DFT results

| Crystal | Space group | Case | Theory | Remark | Result |
|---|---|---|---|---|---|
| 1T-VSe$_{2}$ | - | Pb substituting for vanadium, with 11.1% lead | HSE03 | - | net spin moment of the cell 9.733 μB; largest spin moment on one atom 1.992 μB |
| rhombohedral Ba$_{4}$SiGe | R$\bar{3}$m | neutral Ba monovacancy (next to 1 Ge and 3 Si), supercell size: 24 atoms | HSE06 hybrid DFT | doubtful | net spin moment of the cell 2 μB |
| tetragonal Cs$_{3}$CdCl$_{5}$ | I4/mcm | Ga substituting for Cd, sublattice concentration 1/4 | HLE16 | - | net spin moment of the cell 1.006 μB; largest spin moment on one atom 0.481 μB |
| ZnMoO4 | - | B substituting for Zn in a sheet, 1 in 6 | r2SCAN meta-GGA | - | net spin moment of the cell 1 μB; largest spin moment on one atom 0.438 μB |
| tetragonal Cs$_{3}$RbS$_{2}$ | P$\bar{4}$m2 | neutral Cs monovacancy (site 3 of 3), supercell size: 24 atoms | r2SCAN meta-GGA | - | net spin moment of the cell 1 μB; largest spin moment on one atom 0.143 μB |
| monoclinic CsZnAs | C2/m | Si substituting for As, sublattice concentration 1/12 | AM05 | doubtful | net spin moment of the cell 0.154 μB; largest spin moment on one atom 0.075 μB |
| chalcopyrite CuGaS$_{2}$ | - | Sn substituting for Ga, sublattice concentration 1/8 | AM05 | doubtful | net spin moment of the cell 0.083 μB; largest spin moment on one atom 0.017 μB |
| filled skutterudite Ru4CeP12 | - | neutral antisite P on the Ru sublattice, 34 atoms per supercell | DFT (PBEsol) | doubtful: the moment doesn't fit the electron count, so bands are partly filled on this k-mesh | net spin moment of the cell 2.011 μB; largest spin moment on one atom 0.801 μB |
| monoclinic Pb$_{5}$S$_{2}$Se$_{3}$ | C2/m | In substituting for Pb (next to 6 Se), sublattice concentration 1/15 | optB88-vdW | doubtful | net spin moment of the cell 0.001 μB; largest spin moment on one atom 0.000 μB |
| Ga3AlNP3 | P3m1 | Zn substituting for Ga (next to 1 N), 1 in 12 | r2SCAN meta-GGA | doubtful: the moment doesn't fit the electron count, so bands are partly filled on this k-mesh | net spin moment of the cell 0.557 μB; largest spin moment on one atom 0.072 μB |
| Fe2UP2 | #129 | Mn-for-Fe substitution (4-fold site), doped with 25% manganese | r2SCAN+SOC | doubtful | net spin moment of the cell 0.174 μB; largest spin moment on one atom 0.670 μB; largest orbital moment on one atom, in size 0.437 μB |
| CaLa2HfO6 | P21/c | Ag substituting for Ca, 1 in 4 | r2SCAN+D3(BJ)-ATM | - | net spin moment of the cell 1 μB; largest spin moment on one atom 0.454 μB |
| LaLuO3 | P63/mmc | neutral Lu vacancy, 30-atom cell | v2-sregTM | - | net spin moment of the cell 2.998 μB; largest spin moment on one atom 0.552 μB |
| orthorhombic Ba$_{3}$Mn$_{2}$S$_{6}$ | Fmmm | K substituting for Ba (8-fold site), sublattice concentration 1/9 | HSE12s | - | net spin moment of the cell 23.83 μB; largest spin moment on one atom 4.083 μB |
| monoclinic Hf$_{3}$SnO$_{8}$ | P2 | Bi substituting for Hf (site 1 of 3), sublattice concentration 1/6 | r2SCAN meta-GGA | - | net spin moment of the cell 1 μB; largest spin moment on one atom 0.158 μB |
| tetragonal CdZnI$_{4}$ | P$\bar{4}$m2 | Te substituting for I (next to 2 Cd), sublattice concentration 1/16 | rVV10 | - | net spin moment of the cell 1 μB; largest spin moment on one atom 0.455 μB |